We ran SevenNet-0 (machine-learned potential) on Ru3Al2Si in P4/mmm, tetragonal and found that its wavenumber of the lowest-lying optical phonon at the Brillouin zone centre (negative if imaginary) is 85.84 cm-1.
When Mg5Y in Cmmm (+2.4% shear strain between [001] and [100]) is calculated with r2SCAN, the wavenumber of the lowest-lying optical phonon at the Brillouin zone centre (negative if imaginary) is 139.2 cm-1.
We ran HISS on ordered Bi2Se0.5Te2.5 in C2/m, monoclinic and found that its computed minimum direct energy gap is 0.534 eV.
When MgAl2O4 spinel (+2.4% uniaxial strain along [111]) is calculated with HSE06, the computed minimum direct energy gap is 6.942 eV.